Simulation summary

an unsupported 6-cation-layer (001) slab cleaved from ferroelectric o-ZrO2 (Pca21) ([001] polar axis, two-sided H2O adsorption, 1 per side per 27 Å² cell, sides defined by the as-cut polarization) was studied in PBEsol on r²SCAN+rVV10 geometries (remark: not checked against measurements; the film left that phase as it relaxed, and what it became depends on the search; sensitive to the arrangement of H), where its E_vac(P+ face) − E_vac(P− face) equals -0.11 eV. Within harmonic transition-state theory on RPBE//rev-vdW-DF2, the reaction Al(CH3)I2* → AlI2* + CH3* on Mo(111) is found to have a decadic logarithm of the forward rate coefficient in s⁻¹ at 200 °C of 6.4, a decadic logarithm of the forward rate coefficient in s⁻¹ at 300 °C of 7.5, a decadic logarithm of the forward rate coefficient in s⁻¹ at 400 °C of 8.2, a common logarithm of the rate constant of the back reaction in s⁻¹ per site, at 300 °C and unit coverages of 7.8 and a log10 of the probability of reaction per surface impingement from the gas at 300 °C of 0.0. Within r²SCAN-D4//ωB97X-D3(BJ), the gas-phase DEA pathway of MoCl2(OH) with MoCl2⁻ as the ionic fragment and OH as the neutral fragment (remark: not checked against measurements) is found to have a 0 K thermochemical limit for the reaction of 1.93 eV. Within r²SCAN+rVV10//rev-vdW-DF2, Si1 Ti1 (100) (Pnma) (outer planes as cut: Ti/Ti/Si/Si at depths of 0.0/1.0/1.8/2.4 Å, axes: 6.5 × 3.6 × 5.0 Å) (remark: not checked against measurements) is found to have an E_surf (at mid-range chemical potentials) of 3.7 J/m^2.